According to HSE06, O vacancy close to the Ge(001)/HfO₂ interface (2.3 Å into the amorphous HfO2 from interface 2, the lower (001) face of Ge against HfO2, at a site bonded to 3 Hf, Fermi level at the VBM of Ge, against O2 molecules) (remark: one site in one model; a lower structure may be missing; not checked against measurements) has an E^f (q = +2) of 1.42 eV.
At the HSE06 ΔSCF on r2SCAN+rVV10 geometries level, a Si atom (in Cl3Si; bonded to 3 Cl, and to C of the surface) of reacted SiCl4 (split into Cl3Si (on C) and Cl (on C)) on clean diamond C(100)(2×1), symmetric-dimer reconstruction (θ = 0.99 nm⁻²) (remark: its lab check passed, but had no case like this; other products may be lower) shows a BE(Si 2p3/2) relative to E_vac of the surface prior to adsorption (single-line experimental calibration) of 108.47 eV.
According to PBEsol ΔSCF on r2SCAN+rVV10 geometries, a Mo atom (in C5MoO5; bonded to 5 C, and to Si and Ge of the surface) of reacted Mo(CO)6 (split into C5MoO5 (on Ge and Si) and CO (on Si)) on bare Si0.5Ge0.5(100), with buckled dimers (p(2×2)) (coverage 0.82 per nm²) (remark: its lab check passed, but had no case like this; one random arrangement of the alloy; its calibration, in a metal, may not carry over; other products may be lower; less sure for a transition metal in a compound) has a BE(Mo 3d5/2) relative to E_vac of the surface prior to adsorption (single-line experimental calibration) of 233.06 eV.
At the GGA-PBEsol level, the Ba(In) defect in bixbyite In₂O₃ (Ia3̄, #206) (In site with S₆ symmetry, charge state -1) shows a Ba-O bond length (3 nearest O atoms) of 2.49 Å and a 4th to 6th shortest Ba–O interatomic distance of 2.59 Å.
At the r2SCAN+rVV10 level, Sc/Cl co-substituted polar orthorhombic ZrO₂, Sc at 6.25% of the cation sublattice and Cl at 3.12% of the anion sublattice (cell relaxed to zero stress, single Zr₃₀Sc₂O₆₂Cl₂ SQS, lowest-energy polarization inversion path found with no imposed uniformity, 32 f.u.) shows a volume per cation site at the transition state of 34.10 Å3 and a computed band gap (at the transition state) of 4.2 eV.
At the BEEF-vdW on rescaled rev-vdW-DF2 geometries level, H migration toward the Al-terminated (100) face of NiAl from below (hydrogen at 1.5 atoms per nm², moving from its lowest energy minimum at depths of 2.15 to 4.3 Å to its lowest at depths up to 2.15 Å) (remark: not checked against measurements) shows a zero-point-exclusive overall barrier height of 0.41 eV.
At the HISS level, a Si vacancy with added 2 H near the interface of pseudomorphic Si0.5Ge0.5 on Si(001) (3.4 Å from interface 1 on the Si side) (remark: one site in one model; the defect moves or rebonds away from this site; not checked against measurements) shows a ΔE(passivation) with H₂ molecules as the source or sink of atoms, for ε_F at midgap in Si₀.₅Ge₀.₅ (negative values exothermic) of -1.88 eV.
According to GGA-PBEsol, Ni substituting for W at the Σ9 (114)[1-10] symmetric tilt grain boundary in bcc W (0.21 nm² of GB area per Ni atom, stretched perpendicular to the GB plane at 0 K, in-plane lattice parameters fixed, bicrystal of 34 sites, 4.5 Å minimum width, GBs 13 Å apart, strain measured from the undoped bicrystal length, tension taken as positive) (remark: not fully relaxed) has an axial stress at an applied strain of 15% of 18.7 GPa.
According to PBEsol ΔSCF on r2SCAN+rVV10 geometries, a C atom (bonded to 2 H and C, and to 2 Co of the surface; one of 2 alike) of intact adsorbed C2H4 on bare Co(0001) (coverage 1.19 per nm²) (remark: not checked against measurements) has a C 1s CLS (reference: C bonded to 2 H and C in C₂H₄ gas, adsorbate-free surface WF added) of -1.59 eV.
According to rev-vdW-DF2, Si on Sn's site in free-standing monolayer SnS (puckered) (remark: the same atoms are lower as another defect; such values missed their lab check) has a (2+/+) charge transition level above the VBM of -0.20 eV, a (2+/+) charge transition level below the CBM of 1.71 eV, a (+2/+1) transition level referenced to vacuum of -4.99 eV, a (+/0) charge transition level above the VBM of 0.17 eV, a (+/0) charge transition level below the CBM of 1.33 eV and a (+1/0) transition level referenced to vacuum of -4.62 eV.
At the r2SCAN+rVV10 level, a Cl atom (in Cl3Ti; bonded to Ti; one of 2 alike) of reacted TiCl4 (split into Cl3Ti (on F, O and Zn) and Cl (on Zn)) on fluorinated wurtzite ZnO(101̄0) (F coverage 11.9 nm⁻²) (θ = 0.75 nm⁻²) (remark: the surface is metastable, as it has a lower form; other products may be lower) shows a d_Cl-Ti of 2.18 Å and a vertical distance above the highest heavy atom of the adsorbate-free surface of 1.8 Å.
According to r²SCAN, an O atom (bonded to 4 In; 3.65 Å from the defect) at an O vacancy holding one H (charge -1; as H on metal; the missing O was bonded to 3 In and 1 Zn; nearest metals In at 1.9 Å, In at 2.1 Å, In at 2.6 Å, Zn at 2.7 Å and In at 2.9 Å) in amorphous InZnO_x (In/Zn = 2/1) (remark: such values missed their lab check; a learned potential made the glass; it may ionize in a larger cell; metals trap two of the electrons, and in HSE06 such forms are almost never as stable as charge +1) has a ¹⁷O C_Q of 1.73 MHz and a η_Q of 0.37.